Computed values

At the optPBE-vdW level, Ba2H2O2BrCl (P3m1) (1 + 1 superlattice) shows a V/N of 23 A^3/atom.
At the DFT-PBEsol level, ordered Mg0.5Zn0.25Cd0.25S0.25Se0.75 (Cm) (periodic 1/1 multilayer) shows a hole effective mass m_h* harmonically averaged over directions of 0.375 m_e.